Computed values

Task: estimate the DFT-r2SCAN result for P substituting for Ge in SnGeSi6 (P-42m) (1 in 4) (remark: doubtful: it includes the strain energy of another functional's geometry).
Answer: substitution energy 0.44 eV

Task: estimate the SevenNet-0 (machine-learned potential) result for a substitutional As impurity at the N site (site 1 of 6) in Ga5InN6 (P3m1, #156) (1 out of 18).
Answer: substitution energy 3.60 eV

Q: What does DFT-r2SCAN give for a substitutional As impurity at the C site (3-fold site) in Al3TiC3 (P6_3/mmc, #194) (1 out of 18) (remark: doubtful: it includes the strain energy of another functional's geometry)?
A: The substitution energy is 0.93 eV.

Task: estimate the PET-MAD-S 1.6 (machine-learned potential) result for a substitutional Ga impurity at the Cd site (site 2 of 2) in Zn2CdO3 (P3m1, #156) (1 out of 6).
Answer: substitution energy -2.73 eV

Q: What does SevenNet-0+D3(BJ) (machine-learned potential) give for a substitutional N impurity at the S site (next to 3 Hf) in SnHfS2Se2 (P3m1, #156) (1 out of 8)?
A: The substitution energy is 1.21 eV.

Task: estimate the MACE-MPA-0 (machine-learned potential) result for a substitutional As impurity at the S site (site 1 of 2) in Ge6S2SeTe3 (P1, #1) (1 out of 4) (remark: doubtful).
Answer: substitution energy 0.54 eV

Task: estimate the DFT-PBEsol result for a substitutional Cd impurity at the Al site (site 3 of 3) in GaAl3O6 (R3, #146) (1 out of 12) (remark: doubtful).
Answer: substitution energy 7.74 eV

Q: What does MACE-MPA-0 (machine-learned potential) give for Ag substituting for Si in stishovite (SiO2) (P42/mnm) (1 in 8)?
A: The substitution energy is 10.29 eV.

Q: What does SCAN give for Zr substituting for V in rock-salt VC (Fm-3m) (1 in 16) (remark: doubtful: it includes the strain energy of another functional's geometry)?
A: The substitution energy is 0.21 eV.

Task: estimate the MACE-MPA-0 (machine-learned potential) result for a substitutional Sn impurity at the Sb site in Al4SbP3 (P-43m, #215) (1 out of 4).
Answer: substitution energy 0.87 eV

Task: estimate the PET-OMAD-S (machine-learned potential) result for a substitutional P impurity at the Si site (site 2 of 3) in GeSi3 (Pmm2, #25) (+1% biaxial strain in the (100) plane (cubic {110}), 1 in 24 substituted).
Answer: substitution energy 0.15 eV

Q: What does DFT-PBEsol give for a substitutional Mg impurity at the Ga site in GaSb (gallium(III) antimonide) (P3m1, #156) (1 out of 18) (remark: doubtful)?
A: The substitution energy is 0.09 eV.

Q: What does DFT-PBEsol give for a substitutional Ag impurity at the Ni site in Ni2CoFe2 (I4/mmm, #139) (1 out of 10)?
A: The substitution energy is 1.07 eV.

Task: estimate the DFT (LDA) result for Pt substituting for Co (site 2 of 2) in Co3NiSi8 (Pmmm) (1 in 6).
Answer: substitution energy 0.43 eV

Task: estimate the DFT-PBE result for a substitutional Mg impurity at the Al site (next to 4 N) in Al2Ga2N3As (P3m1, #156) (1 out of 8).
Answer: substitution energy -0.37 eV

Q: What does DFT-PBE give for a substitutional Ga impurity at the Pb site (site 2 of 2) in Pb3Se2Te (C2/m, #12) (1 out of 15) (remark: doubtful)?
A: The substitution energy is 0.55 eV.

Q: What does DFT-PBE give for a substitutional O impurity at the N site (next to 3 Mo and 3 Nb) in Mo3NbC2N2 (P3m1, #156) (+1.2% biaxial strain in the (0001) plane, 1/8 doping)?
A: The substitution energy is -0.91 eV.

Task: estimate the DFT-PBE result for Ta substituting for Ti in Ba2ZrTiO6 (Amm2) (1 in 4).
Answer: substitution energy 1.03 eV

Q: What does DFT-PBEsol give for a substitutional Nb impurity at the Ti site in TiO2 (titania) (P3_121, #152) (1 out of 9)?
A: The substitution energy is 2.03 eV.

Task: estimate the DFT (LDA) result for Zn substituting for Ge in TiGeSi (F222) (1 in 12) (remark: doubtful: it includes the strain energy of another functional's geometry).
Answer: substitution energy 0.73 eV

Task: estimate the DFT-r2SCAN result for a substitutional Pb impurity at the Li site in Nowotny–Juza lithium zinc phosphide (1 out of 16).
Answer: substitution energy 5.35 eV

Task: estimate the DFT-PBE result for a substitutional Ta impurity at the Hf site in NbHfN2 (P3m1, #156) (1 out of 9) (remark: doubtful: it includes the strain energy of another functional's geometry).
Answer: substitution energy 1.18 eV

Task: estimate the DFT-PBEsol result for a substitutional Hg impurity at the Al site in AlGa3AsP2Sb (Aem2, #39) (1 out of 4) (remark: doubtful).
Answer: substitution energy 1.45 eV

Q: What does DFT (LDA) give for a substitutional C impurity at the As site (site 1 of 4) in Al5GaAs6 (Pmm2, #25) (1 out of 12) (remark: doubtful: it includes the strain energy of another functional's geometry)?
A: The substitution energy is 2.25 eV.